Computed values

perovskite BaZrO3 with 1 Ca for Ba in 8 formula units, stress-free
functional: HSE06 on r2SCAN+rVV10 geometries
remark: not checked against measurements
energy relative to 0.875 perovskite BaZrO3 + 0.125 perovskite CaZrO3: 92.0 meV per formula unit

a-Al₂O₃ with OH coverage of 7.2 nm⁻², surface O atom (bonded to H and 2 Al; donating an H bond to O; 2.5 Å below the adsorbate-free surface's top heavy atom) beside intact adsorbed SiCl2, 0.90 nm⁻² coverage
functional: r2SCAN ΔSCF on r2SCAN+rVV10 geometries
remark: its lab check passed, but had no case like this; one small patch, and a learned potential made the glass; the surface is metastable, as it has a lower form; at best metastable, as a reacted form is lower; a bond of the surface opens
core-level O 1s binding energy (from the vacuum level of the adsorbate-free surface, calibrated to one measured line): 538.08 eV
core-level O 1s binding-energy shift (relative to the substrate's own line): 2.05 eV
initial-state part of the O 1s shift (relative to the substrate's own line): 1.46 eV
final-state (screening) part of the O 1s shift (relative to the substrate's own line): 0.59 eV

solid Ir(C7H5O2)(CO)2 (C7H5O2 has SMILES O=c1cccccc1[O-]), molecular solid, space group: P21/c, formula units per primitive cell: 4, packing: hypothetical, from the Rh analog
functional: rev-vdW-DF2
remark: this method missed its lab check on differences between like compounds; this functional's sublimation energies depend on the pseudopotentials
static sublimation energy (no vibrations): 114.8 kJ/mol
sublimation enthalpy at 298 K (estimated as the static energy minus 2RT): 109.8 kJ/mol
energy to separate the crystal into unrelaxed molecules: 116.8 kJ/mol
energy change of a free molecule on relaxing from its shape in the crystal: -2.0 kJ/mol

wurtzite polymorph of ZnO, (0001) epitaxial film, +3% biaxial strain, polarization reversal of 48 formula units along the lowest path found without constraints
functional: r2SCAN+rVV10
volume per cation site (at the transition state): 24.08 Å³
c/a ratio (at the transition state): 1.516
calculated band gap (at the transition state): 1.25 eV